We ran PBEsol on the Ga<sub>Ge</sub> defect in Y<sub>2</sub>GeMoO<sub>8</sub> [I-4] (1 in 4) and found that its computed widest gap near the Fermi level is 2.409 eV and its computed gap between filled and empty levels is 0.000 eV.
When the V<sub>La</sub><sup>0</sup> defect (14-fold site) in La<sub>5</sub>In<sub>2</sub>As (lanthanum indium arsenide) [I4/mcm] (32-atom cell, from the pure elements) is calculated with vdW-DF2 (remark: doubtful: it includes the strain energy of another functional's geometry), the formation energy is 0.78 eV.